DFT results

4H-SiC [#186], aluminum substituting for silicon adjacent to chlorine substituting for carbon (Al_Si–Cl_C), 4H polytype, charge -1, spin 1/2, on the hexagonal site of C and the quasi-cubic site of Si, about C1 symmetry, nucleus: Si with 3 C at 1.83 to 1.84 Å, 1 Cl at 2.47 Å and 1 Si at 2.63 Å, with the most spin by DD-PBE0 on HSE06 geometries => Voronoi spin population of the atom 0.310 electrons
baddeleyite (ZrO2), iron substituting for zirconium (Fe_Zr), charge -2, spin 2, about C1 symmetry, nucleus: Fe with 6 O at 2.09 to 2.34 Å, part of the defect and with the most spin by r2SCAN on HSE06 geometries => Voronoi spin population of the atom 3.699 electrons
hexagonal La2O3 [P-3m1], Si on La's site next to interstitial O, charge 0, spin 1/2, about C1 symmetry, nucleus: La with 7 O at 2.35 to 2.74 Å, 2.64 Å from the atom with the most spin, mean of 2 alike by DD-PBE0 on HSE06 geometries (remark: this charge is never the stable one) => Voronoi spin population of the atom -0.003 electrons
monoclinic HfO2, nitrogen substituting for oxygen adjacent to zirconium substituting for hafnium (N_O–Zr_Hf), charge +2, spin 1/2, on the O site with 3 Hf at a mean 2.08 Å, about C1 symmetry, nucleus: Hf with 7 O at 2.03 to 2.26 Å, 3.1 Å from the atom with the most spin by hybrid DFT (HSE06) => Voronoi spin population of the atom 0.010 electrons, Ns↑ − Ns↓ in the atom's PAW sphere 0.001 electrons, p-orbital spin population in the atom's PAW sphere 0.001 electrons, d-orbital spin population in the atom's PAW sphere 0.007 electrons